First-principles data

Crystal; Space group; Theory; Remark; Formation energy [eV/atom]; experiment
HfNb3Sn2; No. 38; optB86b-vdW; doubtful: it includes the strain energy of another functional's geometry; -0.21; -
MgSnGe2O6; No. 146; LDA; doubtful: it relaxed to a cell whose proportions differ from the given one's by over 8%; -2.09; -
WNbC2; No. 38; MS-PBEl; doubtful: it includes the strain energy of another functional's geometry; -0.11; -
In2TeSe; P4mm; HSE; -; -0.38; -
K2ScSbTe3S; No. 6; GGA-PBEsol; -; -0.96; -
SrPd2SiSb; No. 107; r2SCAN+SOC; -; -0.79; -
HfB; No. 63; PET-OMAD-S (machine-learned potential); -; -0.80; HfB (phase not stated): formation enthalpy = -47 kcal/mol (298 K)
CuTe2S; No. 8; optB88-vdW; doubtful: it includes the strain energy of another functional's geometry; 0.01; -